First-principles data

The etch reaction 1/2 In2O3(s) + 3 HCl(g) + TMEDA(g) → InCl3(TMEDA)(g) + 1.5 H2O(g) (TMEDA = tetramethylethylenediamine) of periodic bulk crystal of In₂O₃ [Ia-3] was studied in rev-vdW-DF2//r2SCAN+rVV10 (remark: only r2SCAN+rVV10 has a lab check's verdict; the last uptake includes an O atom's return to its site), where its energy change of the overall reaction per etched atom equals -2.10 eV.